{"formula": "H–Ge(100)(2×1) with one Ge–H bond per dimer atom", "case": "band of the rock of CH3 bonded to N (mixed with the rock of CH3 bonded to C; the lower in wavenumber of 2 such; 4 modes per cell) at the reacting site after the step Ge-H* + Hf(NEtMe)4 → Ge-Hf(NEtMe)3* + HNEtMe, 1.3 nm² surface cell", "xc": "r2SCAN+rVV10", "remark": "not checked against measurements; this method's intensities are noisy on Si and Ge, and weak ones by twofold or more; the product may have lower forms", "IR band intensity per simulation cell (electric field along the surface normal) [km/mol]": 1.3}
{"formula": "single gas-phase pair of neutral Mn and Y atoms", "case": "lowest-lying state found, unrestricted orbitals", "xc": "scalar-relativistic PBE0", "remark": "unlike r2SCAN's", "number of unpaired electrons (nα − nβ) at r = 0.3 Å": 2, "number of unpaired electrons (nα − nβ) at r = 0.45 Å": 2, "number of unpaired electrons (nα − nβ) at r = 0.5 Å": 0.00, "number of unpaired electrons (nα − nβ) at r = 2.2 Å": 4}